{"formula": "gaseous TiCpCl3", "case": "name: trichloro(cyclopentadienyl)titanium", "xc": "ωB97M-V//ωB97X-D3(BJ)", "remark": "not checked against measurements", "vertical ionization energy [eV]": 9.76, "adiabatic ionization potential [eV]": 9.33, "vertical first electron affinity [eV]": 1.86, "electron affinity (adiabatic) [eV]": 2.41, "vertical detachment energy (VDE) of the anion [eV]": 2.73}
{"formula": "(111) orthorhombic ZrSi2 surface", "sg": "Cmcm, orthorhombic", "case": "outer planes as cut: Zr/Si/Si2/Si at depths of 0.0/0.1/0.9/1.7 Å, axes: 3.7 × 14.8 × 3.7 Å", "xc": "r²SCAN+rVV10//rev-vdW-DF2", "remark": "not checked against measurements", "surface energy σ [J m-2]": 1.95}
{"formula": "gas-phase dissociative electron attachment e⁻ + GaMe3(SMe2) → GaMe3⁻ + Me2S", "xc": "B2GP-PLYP-D3(BJ)//ωB97X-D3(BJ)", "remark": "not checked against measurements", "thermodynamic threshold energy at 0 K [eV]": 0.80}
{"formula": "HfCl4 adsorbed on amorphous HfO2 with 6.7 F per nm²", "case": "coverage 0.84 per nm², intact", "xc": "r²SCAN+rVV10", "remark": "one small patch, and a learned potential made the glass; the surface is metastable, as it has a lower form; a bond of the surface opens", "total Bader charge summed over the adsorbate atoms, net of nuclear charge [e]": 0.00, "adsorbate-induced shift of the vacuum level [eV]": 0.76}
{"formula": "pristine RuAl (110) facet", "case": "Ti atom (bonded to 4 O, and to Ru of the surface) of intact adsorbed Ti(OMe)4, surface coverage 1.00 nm⁻²", "xc": "RPBE ΔSCF on r²SCAN+rVV10 geometries", "remark": "not checked against measurements; less sure for a transition metal in a compound", "core-level Ti 2p3/2 binding-energy shift (relative to Ti bonded to 4 O in gaseous Ti(OMe)4, after adding the adsorbate-free surface's work function) [eV]": -2.67}
{"formula": "dissociative electron ionisation of an isolated PdO(OH) molecule into Pd(OH)⁺, atomic oxygen and 2 outgoing electrons", "xc": "PBE0-D3(BJ)//ωB97X-D3(BJ)", "remark": "not checked against measurements", "thermodynamic threshold energy at 0 K [eV]": 11.68}
{"formula": "Na adatom on a free-standing 1T-SnS2 monolayer with a nearest-neighbour S divacancy across the layer, one vacancy in the top and one in the bottom face", "xc": "rev-vdW-DF2 on r²SCAN+rVV10 geometries", "remark": "not checked against measurements", "energy barrier for passing through the monolayer from the landing site [eV]": 1.34}
{"formula": "gas-phase dissociation SnMe2(vinyl) → SnMe2 + C2H3", "xc": "r²SCAN-D4//ωB97X-D3(BJ)", "remark": "not checked against measurements", "BDE at 0 K [eV]": 1.96}
{"formula": "amorphous Al2O3 with 7.2 OH/nm²", "case": "reaction Mo(MeCp)(CO)2(NO) → Mo(MeCp)(CO)(NO)* + CO (Mo(MeCp)(CO)2(NO) = dicarbonyl(methylcyclopentadienyl)(nitrosyl)molybdenum) at a full inhibitor layer of (dimethylamino)trimethylsilane (bound by SiMe3(NMe2) + H* → SiC3H9* + C2H7N; 2.7 per nm²), less one molecule per cell,, slab cell with a surface area of 1.11 nm²", "xc": "r²SCAN+rVV10", "remark": "not checked against measurements; one patch of a glass that a learned potential made; the slab has a lower form", "ΔE_r for forming the adsorbed products from the non-interacting reactants [eV]": -0.53, "ΔE, separated reactants → separated products [eV]": -0.17}
{"formula": "hexagonal Al3Pd2La", "sg": "P6/mmm, hexagonal", "case": "after r2SCAN structural relaxation", "xc": "r²SCAN+SOC", "v_F (Fermi-surface average) [×10⁵ m/s]": 7.41}
{"formula": "intermediate formed when TaF5 undergoes gas-phase ligand exchange with AlCl3 to yield TaClF4 and AlCl2F", "case": "singlet, both breaking and forming bonds present", "xc": "ωB97X-D3(BJ)", "entropy difference ΔS vs. free reactants (298 K, 1 bar) [J/(mol K)]": -164.7, "Hirshfeld partial charge summed over the first reactant's atoms [e]": 0.01}
{"formula": "gas-phase abstraction Mo(PhEt)2 + H → Mo(cyclo[C(CHCH3)CHCHCHCHCH])(PhEt) + H2", "case": "PhEt: ethylbenzene", "xc": "ωB97X-D3(BJ)", "R_C–H (reacting bond in reactant 1) [Å]": 1.10, "C–H Mayer bond order in the first reactant (reacting bond)": 0.94, "atomic charge of Mo in the first reactant from Hirshfeld population analysis [e]": 0.24, "Hirshfeld charge of the reaction-site C atom in the first reactant [e]": -0.07}
{"formula": "w-AlP with a 180° domain wall on (31-40)", "case": "IDB* with kinks 3.5 u.c. apart, migration step = shift of the existing kinks, -3% biaxial strain ⊥ c", "xc": "r²SCAN+rVV10", "remark": "this method missed its lab check", "wall-normal expansion [pm]": 6}
{"formula": "Si0.5Ge0.5(100)-(2×1), with one H on each dimer atom", "case": "reaction Ge-H* + SiHCl3 → Ge-SiHCl2* + HCl, 1.22 nm² cell", "xc": "HSE06-D3(BJ)//r²SCAN+rVV10", "remark": "not checked against measurements; one random arrangement of the alloy; other bonds change too", "ΔE_r for forming the adsorbed products from the non-interacting reactants [eV]": 0.00, "ΔE, separated reactants → separated products [eV]": 0.20, "E_des of the gaseous product [eV]": 0.20}
{"formula": "reaction Al(N(CH3)2)3Br* → Al(N(CH3)2)2Br* + N(CH3)2* on Al-terminated γ-TiAl(110)", "xc": "r²SCAN+rVV10//rev-vdW-DF2", "remark": "the same calculation in rev-vdW-DF2 missed its lab check; the slab's lower magnetic state isn't used", "barrier height from the adsorbed reactant to the transition state [eV]": 0.62}
{"formula": "gas-phase dissociative ionization e⁻ + AsH2(OSiMe3) → AsH(OSiMe3) + H⁺ + 2 e⁻", "xc": "CCSD(T)//ωB97X-D3(BJ)", "remark": "not checked against measurements", "thermodynamic threshold energy at 0 K [eV]": 16.53}
{"formula": "wurtzite AlN with Ca on 4.17% of the cation sites and Ge on 4.17% of the cation sites", "case": "stress-free, one quasi-random Al44Ca2Ge2N48 cell, single domain", "xc": "LDA", "remark": "the same calculation in r2SCAN+rVV10 missed its lab check", "piezoelectric strain constant d33 [pm/V]": 6.4, "piezoelectric strain constant d31 [pm/V]": -2.7, "piezoelectric strain constant d15 [pm/V]": -3.6, "thin-film piezoelectric coefficient d33,f along c, substrate-clamped [pm/V]": 4.65}
{"formula": "hexagonal La2O3", "sg": "P-3m1, trigonal", "case": "substitutional Al impurity at the La site neighboring an O vacancy defect, lowest-energy configuration for each charge state", "xc": "DD-r²SCAN", "remark": "the supercell may bias an open shell's anisotropy; not checked against measurements", "∂E^f/∂ε_biax, (001) plane, tensile ε > 0, q = +1, E_F = VBM [meV/%]": 219, "strain derivative of the defect formation energy for uniaxial stress along [100] (tensile strain positive), charge state +1, E_F at the VBM, minimum over defect orientations [meV/%]": -5, "formation energy change per unit tensile strain under [100] uniaxial stress, highest value over orientations, q = +1, E_F at the valence band maximum [meV/%]": 66}
{"formula": "monoclinic (P21/c) HfO2 with Mo on 6.25% of the cation sites and compensating vacancies on 3.12% of the cation sites", "case": "stress-free, one quasi-random Hf29Mo2O64 cell", "xc": "r2SCAN", "remark": "not checked against measurements", "E − E_Pca2_1 [meV per formula unit]": -62.6}
{"formula": "stack of SiO2 on GaN(1-100)", "case": "heterointerface 2", "xc": "HSE06", "remark": "one small model of the interface; this method missed its lab check", "valence-band offset between GaN and amorphous SiO2, positive when the GaN VBM is higher [eV]": 1.27, "conduction band offset, E_C(a-SiO2) − E_C(GaN) [eV]": 2.99}
{"formula": "BN", "sg": "F-43m", "case": "interstitial Na, charge +1, no free-carrier scattering", "xc": "HSE06 (partly with r²SCAN force constants) + T-matrix and Boltzmann transport", "remark": "the same calculation in r2SCAN missed its lab check on dopants that give free carriers; the defect's scattering is probably a little low", "lattice thermal conductivity at 300 K for a defect concentration of 1 × 10¹⁷ cm⁻³ [W/m-K]": 902, "phononic thermal conductivity at 300 K with 1 × 10¹⁸ defects per cubic centimeter [W/m-K]": 873, "phononic thermal conductivity at 300 K with 1 × 10¹⁹ defects per cubic centimetre [W/m-K]": 694, "phonon thermal conductivity at 300 K and a defect density of 1 × 10²⁰ cm⁻³ [W/m-K]": 344, "lattice part of the thermal conductivity at 300 K with 1 × 10²¹ defects per cm³ [W/m-K]": 132}
{"formula": "N on O's site in amorphous In-Ga-Zn oxide (In:Ga:Zn = 1:2:1)", "case": "at an O site originally bonded to Zn at 1.99 Å, In at 2.16 Å, Ga at 2.18 Å, In at 2.23 Å", "xc": "HISS", "remark": "a learned potential made the glass; not checked against measurements, and a related check on crystals missed; a single hole may be bound too weakly; one site in one model", "effective U of the defect [eV]": 1.88}
{"formula": "bare W(110)", "case": "bis(tert-butylimido)bis(dimethylamido)molybdenum adsorbed on a full inhibitor layer of acetylacetone (enol) (bound by Hacac → C5H7O2* + ½ H2; 2.7 per nm²), less one molecule per cell,, 1.48 nm² cell", "xc": "transition-state theory on r²SCAN+rVV10", "remark": "not checked against measurements; the inhibitors move aside, over an unknown barrier; with estimated vibrations", "base-10 logarithm of the rate constant for desorption of the intact molecule in s⁻¹ at 150 °C": 12.1}
{"formula": "low-density amorphous structure of InGaZnO4 at 5.53 grams per cubic centimetre", "case": "O atom (neighbours Zn at 1.91 Å (which has 4 O), Ga at 1.92 Å (5 O), Zn at 2.00 Å (4 O), Ga at 2.09 Å (4 O); 2.44 Å from the defect) at interstitial H (charge -1; as H on metal; nearest metals Ga at 1.6 Å, Zn at 2.0 Å, Ga at 2.6 Å, Zn at 3.1 Å and In at 3.2 Å)", "xc": "r²SCAN ΔSCF", "remark": "not checked against measurements; a learned potential made the glass; usually not the lowest form at this charge; without the cell's charged background, about 0.2 eV higher per unit of positive charge", "O 1s XPS binding energy shift vs. the mean over O atoms in the defect-free film [eV]": -0.30}